Crystal, Symmetry, Functional, Largest principal effective mass of holes [m_e], Hole density-of-states effective mass [m_e], Splitting between the top two valence bands at the VBM [eV], Closest approach in energy of the top valence band to the next lower band around the VBM [eV]
PdZr2SeS3, Pm, DFT-r2SCAN, 1.75, 0.62, 0.26, 0.22